| compound | symmetry | experiment | theory | result |
|---|---|---|---|---|
| 6H-SiC | P63mc, hexagonal | a = 3.073, c = 15.07 Å (α, 6H), density 3.22 g/cm³ (6H, ceramic, hot pressed, 92% 6H with minor other polytypes, minimal porosity) | PBEsol | cell parameter a 3.078 Å; c lattice constant 15.10 Å; density ρ 3.223 g/cm3; mean nearest-neighbour (NN) spacing 1.885 Å; minimum Si–neighbor distance d_min 1.884 Å |
| Mo3ReS8 | P-6m2, hexagonal | - | PBE+D3(BJ) | cell parameter a 3.145 Å; c lattice constant 24.00 Å; density ρ 5.901 g/cm3; mean nearest-neighbour (NN) spacing 2.398 Å |